## tetragonal Ga3In2N5 [I-4m2, No. 119], neutral Ga self-interstitial, supercell of 50 atoms
DFT-r2SCAN results
largest displacement of a host atom: 1.107 Å

## rhombohedral Al2Ag4Mg [R-3m, No. 166], (0001) surface, 20.8 Å thick film
r2SCAN+rVV10 results
remark: doubtful: it includes the strain energy of another functional's geometry
E_surf: 0.95 J/m^2

## trigonal Ru2CaBa3O9 [P-3m1, No. 164]
rMS-RPBEl results
density of states N(E) averaged over approximately EF ± 0.4 eV: 0.610 states/eV per atom

## monoclinic Al2Sc3YN6 [P2/m, No. 10], neutral Al-site vacancy, supercell of 24 atoms
DFT-r2SCAN results
average outward relaxation of the first-neighbor shell around the defect: 0.253 Å
largest displacement of a host atom: 0.527 Å